Calculated properties

- hcp Ir (P63/mmc), (10-10) surface, 11.9 Å film: r2SCAN+rVV10 (remark: doubtful: it includes the strain energy of another functional's geometry) specific surface energy 2.88 J m-2
- C54 TiSi2 (Fddd), (001) surface, 4.2 Å film: DFT-PBE (remark: doubtful: it includes the strain energy of another functional's geometry) specific surface energy 1.86 J m-2
- GaAl2 (Immm, No. 71), (0 0 1) surface, 17.4 Å thick film: revPBE (remark: doubtful: it includes the strain energy of another functional's geometry) specific surface energy 0.85 J m-2
- ZrSiC2 (P6_3mc, No. 186), (10-10) surface, 11.4 Å thick film: DFT-PBEsol specific surface energy 1.18 J m-2
- cristobalite-type BAsO4 (I-4, No. 82), (1 0 0) surface, 4.5 Å thick film: PBE+D3 specific surface energy 1.30 J m-2
- Zr2Si (I4/mcm, No. 140), (1 0 1) surface, 10.3 Å thick film: DFT-PBE (remark: doubtful: it includes the strain energy of another functional's geometry) specific surface energy 1.97 J m-2
- Sb4AsPS4 (Cm, No. 8), (0 1 0) surface, 7.9 Å thick film: DFT-PBEsol specific surface energy 0.54 J m-2
- MnCoSi (Pnma, No. 62), (0 0 1) surface, 13.6 Å thick film: DFT-PBEsol specific surface energy 2.69 J m-2